Simulation summary

cubic cobalt monosilicide (P2$_1$3), one N atom captured by the Si monovacancy | r2SCAN+rVV10 on rescaled r2SCAN geometries (remark: not checked against measurements) | common logarithm of the vacancy content per matrix atom that puts half of the N in N–vacancy complexes at 100 °C -24.9 | common logarithm of the vacancy content per matrix atom that puts half of the N in N–vacancy complexes at 400 °C -13.8 | common logarithm of the vacancy content per matrix atom that puts half of the N in N–vacancy complexes at 800 °C -8.8